tetragonal MnCu₇ (space group I4/mmm, tetragonal)
functional: r2SCAN+DMFT at 600 K with a fixed double counting, paramagnetic, with an assumed rate for phonons
ρ(T = 600 K) calculated within DMFT: 60 μΩ-cm
Seebeck coefficient S at T = 600 K from dynamical mean-field theory: 28 uV/K